Simulation summary

Crystal  Space group  System  Theory  Remark  Result
Eu3SnZnTe5  R3m  -1.5% biaxial strain in the (0001) plane  r²SCAN  doubtful: the average over energy may be far from the value at the Fermi level itself, and can even change the other way  density of states within about 0.2 eV of the Fermi level 0.883 states/eV per atom; spin polarisation near the Fermi level 96.16 %
Ga2S2Te  R-3m, no. 166  -3% biaxial strain in the (0001) plane  TM  -  density of states within about 0.2 eV of the Fermi level 0.244 states/eV per atom